Calculated properties

formula & symmetry & theory & computed band gap [eV] \\
\hline
ordered NaBa0.5Sr0.5Bi & P-4m2 & PBEsol+D3 & 0.7 \\